Calculated properties

Task: estimate the r2SCAN molecular dynamics result for the Si knock-on in silicon (Si) in Fd-3m, cubic (bonded to 4 Si, 144-atom cell at 0 K, kicked along [-1 0.03 0.54], 40° from pointing at a bonded neighbour, on a line that passes 1.1 Å from the Si atom 3.7 Å ahead) (remark: not checked against measurements; the damage lies in a narrow window, as a stronger kick left none; may be too low, as the damage wasn't relaxed).
Answer: threshold displacement energy for any permanent damage 23.7 eV and TDE for Frenkel pair production (PKA or any other atom) 34.2 eV

Q: What does r2SCAN molecular dynamics give for the O knock-on in aluminium oxide (Al₂O₃) (corundum structure, bonded to 4 Al, 190-atom cell at 0 K, kicked along [1 -0.64 -0.36 -0.5], 54° from pointing at a bonded neighbour, on a line that passes 0.7 Å from the O atom 2.6 Å ahead) (remark: this method missed its lab check in oxides)?
A: The threshold displacement energy for any permanent damage is 31.1 eV and the TDE for Frenkel pair production (PKA or any other atom) is 31.1 eV.

Q: What does r2SCAN molecular dynamics give for the N knock-on in aluminum nitride (AlN) in P6₃mc, hexagonal (wurtzite structure, bonded to 4 Al, 192-atom cell at 0 K, kicked along [0.19 0.81 -1 0.17], 14° from pointing at a bonded neighbour, on a line that passes 0.4 Å from the Al atom 1.8 Å ahead) (remark: not checked against measurements)?
A: The threshold displacement energy for any permanent damage is 59.0 eV and the TDE for Frenkel pair production (PKA or any other atom) is 59.0 eV.

Q: What does r2SCAN molecular dynamics give for the O knock-on in silicon dioxide (SiO₂) (α-quartz structure, bonded to 2 Si, 180-atom cell at 0 K, kicked along [0.1 0.09 -0.19 1], 54° from pointing at a bonded neighbour, on a line that passes 1.3 Å from the Si atom 1.0 Å ahead) (remark: this method missed its lab check in oxides)?
A: The threshold displacement energy for any permanent damage is 15.0 eV and the TDE for Frenkel pair production (PKA or any other atom) is 15.0 eV.